Computed values

At the transition-state theory on PBE0-D3(BJ) level, the gas-phase reaction SbH2(NEt2) → SbH + HNEt2 (remark: not checked against measurements; the products need a change of spin) shows a log10 of the high-pressure-limit unimolecular rate constant k∞ in s⁻¹ at 200 °C of -4.0, a log10 of the high-pressure-limit unimolecular rate constant k∞ in s⁻¹ at 300 °C of -1.0 and a log10 of the high-pressure-limit unimolecular rate constant k∞ in s⁻¹ at 400 °C of 1.1.
According to r²SCAN, a Zn atom (bonded to 3 O; 3.97 Å from the defect) at an O vacancy holding two H (charge 0; as two H on metals; the missing O was bonded to 2 Ga and 1 Zn; nearest metals Zn at 1.7 Å, Ga at 2.0 Å, Ga at 2.7 Å, Zn at 2.8 Å and Zn at 3.5 Å) in low-density a-InGaZnO4 (ρ = 5.24 g/cm³) (remark: not checked against measurements; a learned potential made the glass; includes a lasting rearrangement of the glass; with the core hole its sign may differ) has a ΔE_B(Zn 1s, initial state) with respect to the pristine-film Zn average of 0.05 eV and a ΔE_B(Zn 1s, initial state) with respect to the same site in the defect-free cell of -0.08 eV.
At the rev-vdW-DF2 level, a vacancy of S in free-standing monolayer 2H-WS2 (remark: such values missed their lab check) shows a charge-state transition level (0/-) referenced to the VBM of 1.76 eV, a charge-state transition level (0/-) under the CBM of 0.10 eV and an absolute (0/-1) transition level (vacuum level = 0) of -4.17 eV.
According to HSE06, the point defect S_{O} in monoclinic HfO2 (P2_1/c, #14) (on the O site with 3 Hf neighbours at a mean 2.08 Å, net spin 1 μB at charge +1 and 0 μB at charge 0) (remark: it has rearranged away from the named sites; one charge is never the lowest (negative U); the host also self-traps holes; such barriers missed their lab check, and real ones can be far lower) has a classical activation energy for hole capture at charge 0, from the CC diagram of 0.11 eV and a Marcus barrier for valence-band hole capture by the 0 charge state of 0.02 eV.